{"formula": "Cu2HfTeS2", "sg": "C2/m", "xc": "DFT (r2SCAN)", "formation energy from the elements [eV/atom]": -0.82}
{"formula": "AlHTi₃", "sg": "Pm3̄m", "xc": "DFT (r2SCAN)", "formation energy from the elements [eV/atom]": -0.41}
{"formula": "Cl₂CrKS", "sg": "P4/mmm", "xc": "r2SCAN+rVV10", "formation energy from the elements [eV/atom]": -1.43}
{"formula": "RbMo2Br4Cl3", "sg": "P2/c", "xc": "r2SCAN+rVV10", "formation energy from the elements [eV/atom]": -1.22}
{"formula": "SeTi", "sg": "P6₃/mmc", "xc": "DFT (PBEsol)", "formation energy from the elements [eV/atom]": -1.20, "experiment": "SeTi (phase not stated): formation enthalpy = -222 kJ/mol, or -1.15 eV/atom (298.15 K, provisional value, uncertainty 42 kJ/mol, phase homogeneity range uncertain, calorimetry)"}
{"formula": "Be4SiN4", "sg": "P-43m", "xc": "DFT (r2SCAN)", "formation energy from the elements [eV/atom]": -1.17}
{"formula": "AlBaN₇O₂Si₅", "sg": "P1", "xc": "DFT (r2SCAN)", "formation energy from the elements [eV/atom]": -1.75}
{"formula": "CuHS", "sg": "P2₁3", "xc": "HSEsol", "formation energy from the elements [eV/atom]": -0.28}